Calculated properties

## scandium and niobium co-doped tetragonal-phase HfO2 (P42/nmc), at 3.12% and 3.12% of cation sites, respectively, zero stress, one Hf30ScNbO64 special quasirandom structure (SQS)
r2SCAN+rVV10 results
cell volume normalised by the number of cation sites: 32.93 Å^3

## wurtzite GaN with Sc on 41.7% of the cation sites, (0001) film at +3% biaxial strain, one quasi-random Ga28Sc20N48 cell
r2SCAN+rVV10 results
cell volume normalised by the number of cation sites: 25.28 Å^3
lattice parameter ratio c/a: 1.443
mean wurtzite u value: 0.4107
(σ_xx + σ_yy)/2 with z along the plane normal, tensile positive: 6.4 GPa

## planar-constrained hexagonal h-AlN with 25% of the cations replaced by Zn and 25% by Zr, zero stress, one Al24Zn12Zr12N48 special quasirandom structure (SQS)
r2SCAN+rVV10 results
cell volume normalised by the number of cation sites: 22.82 Å^3
lattice parameter ratio c/a: 1.282

## tetragonal Hf0.5Zr0.5O2 in P42/nmc with Gd at 12.5% and Ce at 6.25% of the cation sites and O vacancies at 3.12% of the O sites for charge neutrality, zero stress, one Hf13Zr13Gd4Ce2O62 special quasirandom structure (SQS)
r2SCAN+rVV10 results
remark: the tetragonal cell is distorted, and is tetragonal only on average; nearer to cubic than to tetragonal
cell volume normalised by the number of cation sites: 34.26 Å^3

## polar orthorhombic (Pca21) Hf0.5Zr0.5O2 with Pb on 3.12% of the cation sites and compensating vacancies on 1.56% of the O sites, zero pressure, single Zr16Hf15PbO63 SQS realization, lowest switching path found with all atoms free to move independently, 32 f.u.
r2SCAN+rVV10 results
remark: the saddle is unconfirmed
V_TS per cation: 33.69 Å^3
calculated band gap (at the transition state): 3.6 eV

## wurtzite GaN with Mg on 4.17% of the cation sites and O on 4.17% of the anion sites, stress-free, one quasi-random Ga46Mg2N46O2 cell, uniform polarization reversal through the layered hexagonal structure
r2SCAN+rVV10 results
V_TS per cation: 22.21 Å^3
c/a ratio at the transition state: 1.414
calculated band gap (at the transition state): 1.9 eV

## orthorhombic Pca2₁ HfO2 with Zr on 50% of cation sites, the dopants ordered in consecutive neighbouring cation planes perpendicular to the polar phase's b axis, Hf16Zr16O64 periodic cell, no epitaxial constraint, relaxed lattice
r2SCAN+rVV10 results
cell volume normalised by the number of cation sites: 33.49 Å^3
average polar anion displacement relative to the fluorite structure: 0.287 Å

## polar orthorhombic (Pca21) Hf0.5Zr0.5O2 with Y on 6.25% of the cation sites and compensating vacancies on 1.56% of the O sites, (001) film at -3% biaxial strain, one quasi-random Hf15Zr15Y2O63 cell, uniform polarization reversal with the polar and spacer layers swapping roles
r2SCAN+rVV10 results
V_TS per cation: 32.46 Å^3
calculated band gap (at the transition state): 4.0 eV

## aluminum and tantalum co-doped tetragonal-phase ZrO2 (P42/nmc), at 6.25% and 6.25% of cation sites, respectively, zero stress, one Zr28Al2Ta2O64 special quasirandom structure (SQS)
r2SCAN+rVV10 results
cell volume normalised by the number of cation sites: 33.52 Å^3

## polar orthorhombic (Pca21) ZrO2 with Cr on 12.5% of the cation sites and compensating vacancies on 3.12% of the O sites, fully relaxed at zero stress, one Zr28Cr4O62 special quasirandom structure, uniform switching path that exchanges the polar and spacer layers
r2SCAN+rVV10 results
V_TS per cation: 33.30 Å^3
calculated band gap (at the transition state): 1.7 eV

## Hf0.5Zr0.5O2:Si (Pca2₁, Si on 6.25% of cation sites), (111) film with ε_xx = ε_yy = -1% in the film plane, one Hf15Zr15Si2O64 SQS supercell, all polar units switched together via the tetragonal phase
r2SCAN+rVV10 results
remark: the tetragonal structure is distorted
V_TS per cation: 33.37 Å^3
calculated band gap (at the transition state): 4.4 eV

## AlN (wurtzite), Gd content 16.7% of cation sites, (0001) epitaxial film, +3% biaxial strain, alloy modeled by one Al40Gd8N48 SQS
r2SCAN+rVV10 results
cell volume normalised by the number of cation sites: 23.86 Å^3
lattice parameter ratio c/a: 1.500
mean wurtzite u value: 0.3959
(σ_xx + σ_yy)/2 with z along the plane normal, tensile positive: 9.8 GPa

## polar orthorhombic (Pca21) Hf0.5Zr0.5O2 with Pb on 6.25% of the cation sites and compensating vacancies on 3.12% of the O sites, stress-free, one quasi-random Hf15Zr15Pb2O62 cell
r2SCAN+rVV10 results
cell volume normalised by the number of cation sites: 33.86 Å^3
average polar anion displacement relative to the fluorite structure: 0.283 Å

## wurtzite GaN with Lu on 33.3% of the cation sites, (0001) film at 0% biaxial strain, one quasi-random Ga32Lu16N48 cell
r2SCAN+rVV10 results
cell volume normalised by the number of cation sites: 25.69 Å^3
lattice parameter ratio c/a: 1.567
mean wurtzite u value: 0.3875
(σ_xx + σ_yy)/2 with z along the plane normal, tensile positive: 0.0 GPa

## wurtzite Ga0.75Sc0.25N with La on 8.33% of the cation sites, stress-free, one quasi-random Ga32Sc12La4N48 cell, lowest unconstrained path found for polarization reversal in 48 formula units
r2SCAN+rVV10 results
V_TS per cation: 25.83 Å^3
c/a ratio at the transition state: 1.573
calculated band gap (at the transition state): 1.9 eV

## polar orthorhombic (Pca21) ZrO2 with Ga on 6.25% of the cation sites and compensating vacancies on 1.56% of the O sites, (001) epitaxial film, -1% biaxial strain, alloy modeled by one Zr30Ga2O63 SQS
r2SCAN+rVV10 results
cell volume normalised by the number of cation sites: 33.27 Å^3
average polar anion displacement relative to the fluorite structure: 0.247 Å
(σ_xx + σ_yy)/2 with z along the plane normal, tensile positive: -4.3 GPa

## polar orthorhombic (Pca21) HfO2 with Mg on 3.12% of the cation sites and compensating vacancies on 1.56% of the O sites, uniform cation-plane-crossing switching path through Pbcm (oxygen crosses), (111) film, ε_biax = +2%, one quasirandom Hf31MgO63 cell
r2SCAN+rVV10 results
V_TS per cation: 33.35 Å^3
calculated band gap (at the transition state): 4.0 eV

## Ga0.75Sc0.25N (wurtzite), Gd content 12.5% of cation sites, zero pressure, single Ga30Sc12Gd6N48 SQS realization, lowest switching path found with all atoms free to move independently, 48 f.u.
r2SCAN+rVV10 results
remark: 4f levels left out
V_TS per cation: 25.90 Å^3
c/a ratio at the transition state: 1.541
calculated band gap (at the transition state): 2.3 eV

## Hf-doped wurtzite Al0.75Sc0.25N with Hf on 6.25% of cation sites and charge-compensating vacancies on 2.08% of cation sites, (0001) epitaxial film, -3% biaxial strain, alloy modeled by one Al32Sc12Hf3N48 SQS
r2SCAN+rVV10 results
cell volume normalised by the number of cation sites: 22.23 Å^3
lattice parameter ratio c/a: 1.603
mean wurtzite u value: 0.3890
(σ_xx + σ_yy)/2 with z along the plane normal, tensile positive: -10.3 GPa

## B3-type AlN with cation-site occupancies of 8.33% Zn and 8.33% Hf, zero stress, one Al40Zn4Hf4N48 special quasirandom structure (SQS)
r2SCAN+rVV10 results
cell volume normalised by the number of cation sites: 21.73 Å^3

## Ge-doped wurtzite Al0.67Sc0.33N with Ge on 6.25% of cation sites and charge-compensating vacancies on 2.08% of cation sites, zero stress, single Al28Sc16Ge3N48 SQS, homogeneous polarization switching via the nonpolar h-BN-like phase
r2SCAN+rVV10 results
V_TS per cation: 22.07 Å^3
c/a ratio at the transition state: 1.275
calculated band gap (at the transition state): 2.4 eV

## polar orthorhombic (Pca21) Hf0.5Zr0.5O2 with Y on 12.5% of the cation sites, Ge on 6.25% of the cation sites and compensating vacancies on 3.12% of the O sites, stress-free, one quasi-random Hf13Zr13Y4Ge2O62 cell
r2SCAN+rVV10 results
cell volume normalised by the number of cation sites: 34.06 Å^3
average polar anion displacement relative to the fluorite structure: 0.237 Å

## antipolar orthorhombic (Pbca) Hf0.5Zr0.5O2 with Ga on 3.12% of the cation sites, Sc on 3.12% of the cation sites and compensating vacancies on 1.56% of the O sites, stress-free, one quasi-random Hf15Zr15GaScO63 cell
r2SCAN+rVV10 results
cell volume normalised by the number of cation sites: 33.16 Å^3

## polar orthorhombic (Pca21) ZrO2 with Mg on 3.12% of the cation sites and compensating vacancies on 1.56% of the O sites, (111) film with ε_xx = ε_yy = -2% in the film plane, one Zr31MgO63 SQS supercell, all polar units switched together via the tetragonal phase
r2SCAN+rVV10 results
V_TS per cation: 33.42 Å^3
calculated band gap (at the transition state): 4.2 eV

## wurtzite AlN doped with O (12.5% of anion sites), charge-compensated by cation vacancies (4.17% of cation sites), stress: 0, cell: Al46N42O6, polarization switching: homogeneous, path: via layered hexagonal
r2SCAN+rVV10 results
V_TS per cation: 19.51 Å^3
c/a ratio at the transition state: 1.303
calculated band gap (at the transition state): 4.0 eV

## Hf0.5Zr0.5O2 in the centrosymmetric orthorhombic Pbcn structure with niobium substituting for 6.25% of the cations and nitrogen for 3.12% of the anions, zero stress, one Hf15Zr15Nb2O62N2 special quasirandom structure (SQS)
r2SCAN+rVV10 results
cell volume normalised by the number of cation sites: 36.52 Å^3

## tetragonal (P42/nmc) Hf0.5Zr0.5O2 with Al on 6.25% of the cation sites, compensating vacancies on 1.56% of the O sites and uncompensated vacancies on 3.12% of the O sites, stress-free, one quasi-random Hf15Zr15Al2O61 cell
r2SCAN+rVV10 results
cell volume normalised by the number of cation sites: 32.81 Å^3

## wurtzite AlN co-doped with Zn (8.33% of cation sites) and Zr (8.33% of cation sites), zero stress, single Al40Zn4Zr4N48 SQS, homogeneous polarization switching via the nonpolar h-BN-like phase
r2SCAN+rVV10 results
V_TS per cation: 20.58 Å^3
c/a ratio at the transition state: 1.278
calculated band gap (at the transition state): 2.4 eV

## polar orthorhombic (Pca21) Hf0.5Zr0.5O2 with Sn on 12.5% of the cation sites, stress-free, one quasi-random Hf14Zr14Sn4O64 cell
r2SCAN+rVV10 results
cell volume normalised by the number of cation sites: 33.55 Å^3
average polar anion displacement relative to the fluorite structure: 0.270 Å

## polar orthorhombic (Pca21) HfO2 with Ba on 3.12% of the cation sites and compensating vacancies on 1.56% of the O sites, (111) film at +2% biaxial strain, one quasi-random Hf31BaO63 cell, lowest unconstrained path found for polarization reversal in 32 formula units
r2SCAN+rVV10 results
V_TS per cation: 33.98 Å^3
calculated band gap (at the transition state): 4.7 eV

## tetragonal (P42/nmc) HfO2 with Si on 6.25% of the cation sites, clamped to the polar phase's (001) plane at 0% biaxial strain, in its own lowest orientation, one quasi-random Hf30Si2O64 cell
r2SCAN+rVV10 results
remark: the tetragonal cell is distorted, and is tetragonal only on average
cell volume normalised by the number of cation sites: 33.02 Å^3
(σ_xx + σ_yy)/2 with z along the plane normal, tensile positive: -0.6 GPa

## Al,Ga-codoped polar orthorhombic (Pca2_1) ZrO2 with Al on 3.12% and Ga on 3.12% of the cation sites and compensating vacancies on 1.56% of the O sites, zero pressure, single Zr30AlGaO63 SQS realization, lowest switching path found with all atoms free to move independently, 32 f.u.
r2SCAN+rVV10 results
V_TS per cation: 33.82 Å^3
calculated band gap (at the transition state): 3.9 eV